reaction WOF4* + Si* → WOF3* + SiF* on Si-terminated tetragonal WSi2(112) precovered with 12.9 O per nm², in-plane cell area 1.24 nm² | r2SCAN+rVV10//rev-vdW-DF2 (remark: this method puts whole depositions too far uphill; the surface itself rearranges; it may split as it lands; the layer rearranges into a higher form than its reference, and a lower one may exist; may include a further rebuilding of the surface) | Δ_rE for separately adsorbed species: -1.01 eV
splitting of surface-bound CoH(PF3)4 into surface-bound Co(PF3)4 and H on the Co/Si-terminated (100) face of CoSi already carrying 12.8 adsorbed silicon atoms per square nanometer, in-plane cell area 1.56 nm² | optB88-vdW//rev-vdW-DF2 (remark: this method puts whole depositions too far uphill) | Δ_rE for separately adsorbed species: -1.04 eV
the reaction BBr3* → BBr2* + Br* on Mo(111) | rev-vdW-DF2 (remark: not checked against measurements) | Δ_rE for separately adsorbed species: -0.75 eV
surface reaction cyclo[CH(O)CHCHCHCHCH](ads) → cyclo[CCHCH(O)CHCHCH](ads) + H(ads) on W(110) | r2SCAN+rVV10//rev-vdW-DF2 (remark: not checked against measurements) | Δ_rE for separately adsorbed species: -0.65 eV